Simulation summary

* orthorhombic La₂Pd₃Ag (#62): r2SCAN nearest neighbours (Pd–Ag) 2.77 Å, nearest neighbours (Pd–Pd) 2.88 Å, nearest neighbours (La–Pd) 2.91 Å
* orthorhombic NiPt (#63): r2SCAN nearest neighbours (Ni–Ni) 2.47 Å, nearest neighbours (Ni–Pt) 2.54 Å